DFT results

Q: What does GAM give for Zr6RuIn intermetallic in R-3, No. 148 (remark: doubtful: it includes the strain energy of another functional's geometry)?
A: The E_f is -0.1 eV/atom.

Task: estimate the LDA result for germanium nitride in P31c, No. 159 (remark: doubtful: it includes the strain energy of another functional's geometry).
Answer: E_f -0.5 eV/atom
In experiments on Ge3N4 (phase not stated), the formation enthalpy is -15.1 kcal/mol, or -0.0935 eV/atom (298 K).

Q: What does HSE06 give for HfRh2Al5 in I4/mmm (remark: doubtful: it includes the strain energy of another functional's geometry)?
A: The E_f is -0.9 eV/atom.

Task: estimate the r2SCAN result for the magnesium cobalt germanide MgCoGe in P4/nmm, No. 129.
Answer: E_f -0.2 eV/atom

Q: What does LDA give for Hf3TiS5Se3 in Cm (remark: doubtful: it includes the strain energy of another functional's geometry)?
A: The E_f is -1.5 eV/atom.

Task: estimate the BEEF-vdW result for Ru5Ni2Al7 intermetallic in P4/mmm, No. 123.
Answer: E_f -0.7 eV/atom

Q: What does LDA give for BaZn2Sb2 in P-3m1 (remark: doubtful: it includes the strain energy of another functional's geometry)?
A: The E_f is -0.5 eV/atom.

Task: estimate the PET-OMat-S (machine-learned potential) result for Ta5Ru6Cu intermetallic in Immm, No. 71.
Answer: E_f -0.3 eV/atom